First-principles data

r2SCAN on r2SCAN+rVV10 geometries gives HfS$_2$ (P-3m1) with 4.17% of the Hf sites occupied by V (6.2×10²⁰ cm⁻³) (bulk layered compound, periodic impurities in the neutral charge state, lattice vectors from r2SCAN+rVV10 before doping, SOC off) (remark: not checked against measurements) a computed average energy of the lowest in-gap majority-spin V d state, referenced to the valence band maximum of 0.12 eV, a computed bottom of the lowest majority-spin V d level in the gap (above the valence band edge) of 0.05 eV, a computed top of the lowest in-gap V d level in the majority-spin channel, above the VBM of 0.19 eV, a percentage occupation of the lowest majority-spin V d-derived level in the band gap of 51 % and a share on V of the lowest majority-spin V d level in the gap of 70 %.